First-principles data

formula; space group; system; method; remark; theoretical E_gap [eV]; expt.
Hf3Si3P8; C2, No. 5; -; rSCAN; -; 0.00; -
2H-aluminum phosphide; -; -; GW (G0W0 from PBE); -; 2.76; AlP (zincblende, F-43m): band gap = 2.41 eV (300 K, indirect)
RbO; P-62m, No. 189; -; HSE06@PBE; -; 3.85; -
Li2TaSbO6; R3, No. 146; pressurized to 12 GPa; SCAN; -; 3.77; -
Ag2GaAlO4; C2/m, No. 12; pressurized to 20 GPa; DFT-PBEsol; -; 0.68; -
PbSi2N4; P21/m; -; DFT-PBEsol; -; 0.94; -
PtCu; Pmmn, No. 59; -; DFT-PBE; -; 0.00; -
BiPbAsI2; P-6m2; -; DFT (LDA); -; 0.00; -
Al3PAs2; Imm2, No. 44; cell parameters taken from Ga3PAs2; DFT (LDA); -; 1.40; -
Pb2ZrSnO6; P4mm, No. 99; -; PBE0@PBE; -; 4.30; -
α-AlF3; R-3c; -; DFT-PBE; -; 7.93; band gap = 11.0 eV (approximate value)
Ge8SSe7; Cm, No. 8; -; HSE06@PBE; -; 1.29; -
cadmium zirconate; R3c, No. 161; under biaxial strain of -0.5% in the (10-10) plane; HSE06@PBE; -; 4.17; -
Ge3Si3N8; P-6, No. 174; -; PBE0@PBE; -; 5.51; -
Sr2Pt5Cd5; P-6m2, No. 187; -; PW91; -; 0.00; -
FeCoO2; P-3m1, No. 164; -; DFT-PBEsol; -; 0.00; -
lead(II) oxide; -; two-dimensional structure, +2% uniaxial strain along the shortest lattice vector, other dimensions fixed; PBE0@PBE; -; 4.50; -
B1 cesium iodide; -; -; GW (G0W0 from PBE); -; 5.95; CsI (Pm-3m): band gap = 6.4 eV
Al2InN3; Immm, No. 71; cell parameters taken from Sc2InN3; DFT-PBEsol; -; 1.17; -
InAl3P2As2; Pm, No. 6; -; GW (G0W0 from PBE); -; 1.66; -
PbSrTi2O6; P4/mmm, No. 123; -; DFT-HSE06; -; 2.71; Pb0.5Sr0.5TiO3 (alloy): optical gap = 3.55 eV (film)
indium; Pm-3m, No. 221; -; RPBE+D3; -; 0.00; In (phase not stated): band gap = 0 eV (a metal, no gap)
CsSb2Se4; P-1; +1% biaxial strain in the (001) plane; HSEsol; doubtful: the step to a band edge, which was taken from another method's bands, may not hold here; 1.39; -
Re3Te2Se2Br; -; two-dimensional structure, strained +1.5% along both in-plane axes; HSE06@PBE; -; 1.66; -